Computed values

compound & symmetry & case & theory & remark & result \\
\hline
ZnGa3ON3 & P1, No. 1 & H interstitial defect (H_i) & HSE06 & - & transition level above valence band (+1/0) 2.58 eV; transition level below conduction band (+1/0) 0.03 eV \\
Sc2GeI2 & R-3m, No. 166 & - & r²SCAN+rVV10 & - & states at Fermi level with spin-orbit coupling 0.03 per eV per atom \\
Cu2HgO4 & I41/a, No. 88 & native Cu interstitial (Cu_i) & r²SCAN with HSE06 band edges & further charges may be stable & unpaired electrons (charge +2) 1; unpaired electrons (charge +1) 0.00 \\
CrTeSe4 & P2/m, No. 10 & - & r²SCAN+rVV10 & - & calculated layer band gap 0.00 eV \\
HfTi5C5 (001) & C2/m, No. 12 & top layer a half layer of Ti, then TiC & r2SCAN & - & surface energy 2.59 J/m2 \\
ZnGa2SiAs4 & I-42m, No. 121 & Si-site Al (AlSi), in the growth that favours it most & r²SCAN with HSE06 band edges & - & formation energy with Fermi level in mid gap -0.23 eV \\
TlI & Cmcm & (111) surface, ending in I over Tl & r²SCAN+rVV10 & - & tensile surface stress averaged over directions 0.0 N/m \\
CaLaPS (11-20) & R3m, No. 160 & top layer CaLaPS, then CaLaPS, from the bulk band edges & r²SCAN+rVV10 & - & ionization energy 4.28 eV \\